DFT results

| crystal | case | functional | length of the new As-In bond in the product [Å] | length of the new H-P bond in the product [Å] |
|---|---|---|---|---|
| adsorbate-free InP(001) in the 2×4 mixed-dimer structure | reaction AsH3(g) → AsH2* + H* (dissociative adsorption; AsH2 goes to the In atom and H to the P atom) at the two atoms of one dimer (bare In and bare P), 2.77 nm² surface cell | r2SCAN+rVV10 | 2.63 | 1.42 |